First-principles data

a-HfO2 with a surface OH coverage of 6.7 per nm², reaction O-H* + Hf(NEtMe)4 → O-Hf(NEtMe)3* + HNEtMe (Hf(NEtMe)4 = tetrakis(ethylmethylamido)hafnium) at a full inhibitor layer of (dimethylamino)trimethylsilane (bound by SiMe3(NMe2) + H* → SiC3H9* + C2H7N; 2.5 per nm²), less one molecule per cell,, 1.19 nm² cell, gas at 10 Pa by transition-state theory on optB88-vdW//r2SCAN+rVV10 (remark: not checked against measurements; crowded by its periodic images; one patch of a glass that a learned potential made; the top may be a constrained point on the way into the layer; with estimated vibrations) => activation energy for reaction out of the adsorbed state from the Arrhenius equation at 250 °C 0.77 eV, log10(k/s⁻¹) from the adsorbed state at 250 °C 0.7
a-SiO2 with a surface OH coverage of 4.1 per nm², reaction C3H9Si* + NH3 → C3H11NSi + H* at a full inhibitor layer of (dimethylamino)trimethylsilane (bound by SiMe3(NMe2) + H* → SiC3H9* + C2H7N; 2.8 per nm²), 1.45 nm² cell, gas at 10 Pa by transition-state theory on ωB97M-V//r2SCAN+rVV10 (remark: r2SCAN+rVV10 missed its lab check on layers' densities and losses; one patch of a glass that a learned potential made; the slab has a lower form) => activation energy for reaction out of the adsorbed state from the Arrhenius equation at 250 °C 1.31 eV, log10(k/s⁻¹) from the adsorbed state at 250 °C -2.1, log10(k_rev/s⁻¹) at 250 °C 4.8, activation energy from the local Arrhenius slope for gaseous product desorption at 250 °C 0.69 eV, decadic logarithm of the rate constant for release of the gaseous product from the surface in s⁻¹ at 250 °C 11.6, lg of the reactive collision probability at the surface at 250 °C -14.6
amorphous Si3N4 film surface with NH2 and NH site densities of 4.3 and 4.3 nm⁻², respectively, reaction [C2H2N3]* + Mo(CO)6 → [C2H2N3]Mo(CO)5* + CO at a full inhibitor layer of 1,2,4-triazole (bound by triazole + NH2* → C2H2N3* + NH3; 3.4 per nm²), less one molecule per cell,, 1.16 nm² cell, gas at 10 Pa by transition-state theory on r2SCAN+rVV10 (remark: not checked against measurements; its edge-sharing tetrahedra may be unusually reactive; one patch of a glass that a learned potential made; the slab has a lower form; with estimated vibrations) => activation energy for reaction out of the adsorbed state from the Arrhenius equation at 250 °C 1.31 eV, log10 of the pre-exponential factor for the reaction from the adsorbed state in s⁻¹ at 250 °C 12.9, log10(k/s⁻¹) from the adsorbed state at 250 °C 0.3, log10(k_rev/s⁻¹) at 250 °C 4.8, activation energy from the local Arrhenius slope for gaseous product desorption at 250 °C 0.18 eV, log₁₀ of the Arrhenius prefactor for desorption of the gaseous reaction product, in s⁻¹, at 250 °C 14.4
bare W(110) slab, reaction [C5H7O2]* + HfCpCl3 → Cl* + [C5H7O2]Hf(C5H5)Cl2* (HfCpCl3 = trichloro(cyclopentadienyl)hafnium) at a full inhibitor layer of acetylacetone (enol) (bound by Hacac → C5H7O2* + ½ H2; 2.7 per nm²), 1.48 nm² cell, gas at 10 Pa by transition-state theory on r2SCAN+rVV10 (remark: not checked against measurements; from a constrained structure, not a true saddle; with estimated vibrations) => activation energy for reaction out of the adsorbed state from the Arrhenius equation at 250 °C 1.88 eV, log10 of the pre-exponential factor for the reaction from the adsorbed state in s⁻¹ at 250 °C 12.2, log10(k/s⁻¹) from the adsorbed state at 250 °C -5.9, log10(k_rev/s⁻¹) at 250 °C 0.6, log10 of forward reaction events per site per second at 250 °C, disregarding the reverse reaction -15.1